With DFT (r2SCAN), we obtain for ScHf3Fe4 [#166] a volume of 15.1 Å³ per atom.
Calculations on Cs2CoVS4 [#70] with r2SCAN+rVV10 yield a volume of 28.5 Å³ per atom.
With DFT (r2SCAN), we obtain for AcIrH4 [#15] a volume of 12.1 Å³ per atom.
With r2SCAN+U, we obtain for CuNiO2 [#12] a volume of 9.6 Å³ per atom.
With r2SCAN+rVV10, we obtain for Th(C2O4)2·4H2O [#15] a volume of 10.1 Å³ per atom.
Calculations on Sc3MnSi3 [C2/m] with DFT (r2SCAN) yield a volume of 17.4 Å³ per atom.
With DFT (r2SCAN), we obtain for Sm5Nb2O12 [#12] a volume of 14.3 Å³ per atom.
Calculations on La2Mg6Zn3 [#189] with DFT (r2SCAN) yield a volume of 24.3 Å³ per atom.